DFT results

Crystal	Symmetry	Case	Theory	Remark	Result
AlPd4YMg2	R-3m, no. 166	(10-10) face, 5.2 Å thick film	DFT (PBEsol)	-	density of states within about 0.2 eV of the Fermi energy 0.450 states/eV per atom
CaCo2P2	I4/mmm	(100) surface, 3.8 Å film	DFT (PBEsol)	-	density of states within about 0.2 eV of the Fermi energy 0.901 states/eV per atom; highest spin magnetic moment among all atomic sites 0.000 μ_B
MnSnSe4	C2/m	sheet, 2 layers	DFT-LDA	-	density of states within about 0.2 eV of the Fermi energy 0.366 states/eV per atom; spin polarisation near the Fermi level -2.50 %; highest spin magnetic moment among all atomic sites 2.734 μ_B
HfZr2N	Immm	-	DFT (PBEsol)	-	density of states within about 0.2 eV of the Fermi energy 0.577 states/eV per atom; average Fermi velocity 3.698 10⁵ m/s
RhLaBa2O6	Fm-3m, no. 225	(110) face, 12.0 Å thick film	BLYP	-	density of states within about 0.2 eV of the Fermi energy 0.392 states/eV per atom; spin polarisation near the Fermi level -83.40 %; highest spin magnetic moment among all atomic sites 1.113 μ_B
CuCaAs	I41md, no. 109	-	DFT-LDA	-	density of states within about 0.2 eV of the Fermi energy 0.303 states/eV per atom
α-Ta	-	(311) face, 6.4 Å thick film	HSE06 hybrid DFT	-	density of states within about 0.2 eV of the Fermi energy 0.796 states/eV per atom
Fe2USi2	I4/mmm, no. 139	-	DFT (PBEsol)	-	density of states within about 0.2 eV of the Fermi energy 0.800 states/eV per atom; spin polarisation near the Fermi level -9.44 %; highest spin magnetic moment among all atomic sites 0.418 μ_B
In3Se2S2	C2/m	-	BEEF-vdW	-	density of states within about 0.2 eV of the Fermi energy 0.194 states/eV per atom
Sn6Ru4Ca	I-42m, no. 121	(001) face, 9.8 Å thick film	r2SCAN meta-GGA	-	density of states within about 0.2 eV of the Fermi energy 0.712 states/eV per atom
Bi4PdRh	P4/mmm, no. 123	(101) face, 11.6 Å thick film	r2SCAN+SOC	doubtful: the k-mesh, or the interpolation on it, may be too coarse	density of states within about 0.2 eV of the Fermi energy 0.472 states/eV per atom
PdGa3	Cmcm	(100) surface, 8.5 Å film	HSE06 hybrid DFT	-	density of states within about 0.2 eV of the Fermi energy 0.221 states/eV per atom
Pt5NiGe4	Amm2	(010) surface, 5.2 Å film	HSE06 hybrid DFT	doubtful	density of states within about 0.2 eV of the Fermi energy 0.398 states/eV per atom
Ni2MgSi2	-	thin film exposing the (100) face, slab thickness of about 11 Å, surface indexed in the ordered cell	r2SCAN meta-GGA	-	density of states within about 0.2 eV of the Fermi energy 0.430 states/eV per atom
CuPtLa2Mg4	Amm2, no. 38	(010) face, 8.7 Å thick film	DFT (PBEsol)	doubtful	density of states within about 0.2 eV of the Fermi energy 0.710 states/eV per atom
Sr3AuIn3Ge2	P-62m	(10-10) surface, 19.6 Å film	r2SCAN+SOC	-	density of states within about 0.2 eV of the Fermi energy 0.324 states/eV per atom
AlAu	P4/nmm, no. 129	(001) face, 5.3 Å thick film	r2SCAN+D4	doubtful	density of states within about 0.2 eV of the Fermi energy 0.281 states/eV per atom
AgSeO3	P21/m, no. 11	-	HSE06+D3(BJ)	-	density of states within about 0.2 eV of the Fermi energy 0.374 states/eV per atom
ZnPtSr2	P21/m, no. 11	(100) face, 5.8 Å thick film	r2SCAN+SOC	-	density of states within about 0.2 eV of the Fermi energy 0.550 states/eV per atom
AgHfGe2	P4/nmm, no. 129	(101) face, 10.7 Å thick film	DFT (PBEsol)	-	density of states within about 0.2 eV of the Fermi energy 0.572 states/eV per atom
Ag5ScY4	P4/mmm, no. 123	(110) face, 7.4 Å thick film	DFT (PBEsol)	-	density of states within about 0.2 eV of the Fermi energy 0.991 states/eV per atom
PdHf2Si2	C2/m, no. 12	(100) face, 13.4 Å thick film	DFT (PBEsol)	-	density of states within about 0.2 eV of the Fermi energy 0.486 states/eV per atom
AlB2	P6/mmm, no. 191	(10-11) face, 10.2 Å thick film	DFT (PBEsol)	-	density of states within about 0.2 eV of the Fermi energy 0.101 states/eV per atom
MoPt2Ag	P4/mmm	(110) surface, 3.9 Å film	r2SCAN meta-GGA	doubtful	density of states within about 0.2 eV of the Fermi energy 1.015 states/eV per atom
LaSb	-	thin film exposing the (110) face, ≈15-Å-thick layer	DFT (PBEsol)	doubtful	density of states within about 0.2 eV of the Fermi energy 0.472 states/eV per atom
SnZr3	Cmcm, no. 63	(001) face, 10.3 Å thick film	r2SCAN+SOC	-	density of states within about 0.2 eV of the Fermi energy 1.176 states/eV per atom
MoAl4	I4/m	(110) surface, 9.3 Å film	DFT (PBEsol)	-	density of states within about 0.2 eV of the Fermi energy 0.591 states/eV per atom
Nb2HfCN2	I4mm, no. 107	(110) face, 11.1 Å thick film	r2SCAN meta-GGA	-	density of states within about 0.2 eV of the Fermi energy 0.250 states/eV per atom
NiFeSe4	P21/c, no. 14	(010) face, 11.6 Å thick film	BEEF-vdW	-	density of states within about 0.2 eV of the Fermi energy 0.614 states/eV per atom; highest spin magnetic moment among all atomic sites 0.002 μ_B
NiRh8	I4/mmm, no. 139	(110) face, 16.9 Å thick film	HSE03	-	density of states within about 0.2 eV of the Fermi energy 1.188 states/eV per atom
IrTi2Ge2	C2/m, no. 12	(100) face, 8.7 Å thick film	HSE06 hybrid DFT	-	density of states within about 0.2 eV of the Fermi energy 0.373 states/eV per atom
ZnLi2Si	P63/mmc, no. 194	(0001) face, 16.3 Å thick film	r2SCAN+D3(BJ)	-	density of states within about 0.2 eV of the Fermi energy 0.082 states/eV per atom